First-principles data

compound  space group  theory  result
Li2HfTiPt2In2  P-4m2  r2SCAN meta-GGA  field gradient Vzz (Li) 0.00 ×10²¹ V/m²; field gradient Vzz (Hf) -1.70 ×10²¹ V/m²; field gradient's asymmetry (Hf) 0.00; quadrupole coupling size (Hf) 139 MHz; highest NQR line (Hf) 29.7 MHz; field gradient Vzz (Ti) 0.44 ×10²¹ V/m²
Ir5Hf4Mg  P4/mmm  r2SCAN meta-GGA  volume 17 Å³ per atom